Calculated properties

compound; symmetry; case; theory; remark; result; expt.
Bi1 Cu1 Zn1; -; tin-on-bismuth substitution in a sheet, site fraction 1/8; MS-PBEl; doubtful: it includes the strain energy of another functional's geometry; substitution energy 0.17 eV; -
Li2UN2; P-3m1; (11-20) surface, 6.9 Å film; LDA; -; "density of states within about 0.2 eV of the Fermi level 1.173 states/eV per atom; spin polarisation near the Fermi level 47.59 %; largest spin moment on one atom 1.482 μB"; -
Ir1 Ni1 Si4; R-3m; -; SevenNet-l3i5 (machine-learned potential); -; volume 14.6 Å³/atom; -
Au5 Ca6 Pd1; Cmmm; -; PBEsol; -; theoretical band gap 0.00 eV; -
Fr1 Lu1 S2; P6_3/mmc; (11-20) surface plane, d_slab = 9.9 Å; HSE12; -; theoretical smallest direct gap 3.232 eV; -
SrPt4Ge12; Im-3; Ga substituting for Ge, 1 in 24; HSE06; doubtful: this method may have relaxed the cell to another structure than the given one; substitution energy -0.01 eV; -
Cd1 O4 Ti1 Tl2; I-4; -; PBEsol; -; volume 18.1 Å³/atom; -
MgCd2ZnS4; I-4; neutral Zn-on-Cd antisite (site 2 of 2), 32-atom cell; r2SCAN; -; "mean outward shift of the defect site's first shell of neighbours -0.157 Å; largest shift of a host atom 0.159 Å"; -
Ge2 Hf1 O8 Sn1; Imm2; -; MACE-MPA-0 (machine-learned potential); -; bulk modulus 185 GPa; -
Au1 Ge2 In3 Sr3; P-62m; (10-10) surface plane, d_slab = 6.5 Å; PBEsol; -; theoretical band gap 0.00 eV; -
O9 Zn1 Zr8; R3; distant dopant pair; PBEsol; doubtful: the cell, or its vacuum, may be too small for this result; interaction energy of the pair (negative for attraction) 0.558 eV; -
Sc2Cu2Sn; Cmmm; (110) surface, 7.9 Å film; SevenNet-0 (machine-learned potential); -; surface energy 1.25 J/m2; -
Ca2 Sn1 Te3; Immm; -; LDA; doubtful; hole mass (harmonic mean over directions) 0.322 m_e; -
Ge2 Pd6 S1; P31m; neutral palladium-site vacancy (4-fold site), supercell size: 27 atoms; vdW-DF-cx; -; density of states within about 0.4 eV of the Fermi level 0.408 states/eV per atom; -
Cu2O; P43212; (101) surface, 10.5 Å film; HSE06; doubtful: the cells may differ in a second way, such as a distortion that only some of them made, so their differences needn't come from the stated change; ionization potential 5.66 eV; Cu2O (Pn-3m): ionisation energy = 5.15 eV (photoemission threshold)
CuAlS2; P-4m2; Zn substituting for Cu, 1 in 16; WC; -; "theoretical widest gap near the Fermi level 1.350 eV; theoretical gap between filled and empty levels 0.000 eV"; undoped CuAlS2 (I-42d): band gap = 3.6 eV (direct)